Computed values

The ligand transfer F* + AlCl(CH3)2 → Cl* + AlF(CH3)2, which hands Cl to a top Al atom (originally bonded to 5 F; already with 2 Cl in place of as many F) on five-coordinate site of α-AlF$_{3}$(01$\bar{1}$2) (simulation cell with a 1.92 nm² cross-section parallel to the surface) was studied in rev-vdW-DF2//r2SCAN+rVV10 (remark: not checked against measurements; other bonds change too; the ligand ends on another atom), where its reaction energy (from the separated reactants to the separated products) equals 0.53 eV and its desorption energy of the gaseous product equals 1.15 eV. Within optB88-vdW//rev-vdW-DF2, the reaction CHCCHCHCCH2C* + O* → CCH2CCHCHCC* + OH* on Ir(100) (remark: not checked against measurements) is found to have a reaction energy (each species adsorbed separately) of 0.30 eV. Within RPBE//rev-vdW-DF2, SiH$_{3}$Cl(ads) → SiH$_{3}$(ads) + Cl(ads) on Si-terminated CoSi$_{2}$(111), PF$_{3}$-precovered at 1.8 nm⁻² (1.12 nm² of surface per periodic cell) (remark: not checked against measurements) is found to have a reaction energy (each species adsorbed separately) of -0.38 eV. Within rev-vdW-DF2, the decomposition of surface-bound Al(CH$_{2}$CHCH$_{2}$)(CH$_{3}$) to surface-bound Al(CH$_{3}$) and CH$_{2}$CHCH$_{2}$ on aluminum-terminated NiAl(100) (remark: this method puts whole depositions too far uphill) is found to have a reaction energy (each species adsorbed separately) of -1.09 eV.